Calculated properties

Ni2CoNb3Si3 (space group P3m1), +1% biaxial strain in the (0001) plane | r2SCAN meta-GGA | computed E_g 0.00 eV